Simulation summary

- monoclinic InSbSeS₂ (P2₁/m): r2SCAN with spin–orbit coupling valence-band spin splitting 0.00 meV, linear-in-k valence-band spin-splitting parameter 0.00 eV Å, conduction-band spin splitting 0.00 meV, conduction band spin splitting parameter αc 0.00 eV Å
- K4BaU3O12 (Im-3m): DFT (r2SCAN) rigidity modulus 34.5 GPa, Young's modulus E 92.9 GPa, Poisson coefficient 0.34, calculated density 5.80 g/cm³, bulk modulus −V(∂P/∂V) 99.8 GPa, universal anisotropy index (5G_V/GR + KV/KR − 6) 4.0
- tetragonal Sn₄As₃P (P4/mmm): DFT (r2SCAN) CIELAB lightness 89, CIE a* -2, b* (CIELAB color) 0.00, CIELAB chroma 2
- monoclinic ZnGaAl₃ (P2₁/m): DFT (r2SCAN) width of the photon-energy range with hyperbolic dispersion 0.00 eV, ⟨ε2^inter⟩ (800–2500 nm) 103
- tetragonal Ti₂AlSb₃ (P-4m2): DFT (r2SCAN) ħω_p (intraband, unscreened) 3.42 eV, lowest bare plasma energy over all polarisations 1.57 eV, energy of the lowest plasmon mode 17.07 eV, solar energy absorption of an opaque layer 49 %, visible light transmission (VLT) through a 10 nm film 20 %, width of the photon-energy range with hyperbolic dispersion 0.00 eV
- rhombohedral Ag₄Sn₂Te₅ (R-3m): r2SCAN+rVV10 average volume of silver atoms by Bader partitioning 23.4 Å^3, average volume of tin atoms by Bader partitioning 24.6 Å^3, average volume of tellurium atoms by Bader partitioning 35.5 Å^3
- Cs3Al2Bi3 (P21/m): r2SCAN+rVV10 occupation n_5p per Cs atom 6.0, VBM-referenced center of mass of the occupied Cs 5p partial DOS -9.65 eV, occupation n_3p per Al atom 1.9, occupation n_6s per Bi atom 1.7, VBM-referenced center of mass of the occupied Bi 6s partial DOS -10.22 eV, occupation n_6p per Bi atom 4.0
- monoclinic Mg₇Sn₅ (C2/m): DFT (r2SCAN) average volume of magnesium atoms by Bader partitioning 8.5 Å^3, average volume of tin atoms by Bader partitioning 50.3 Å^3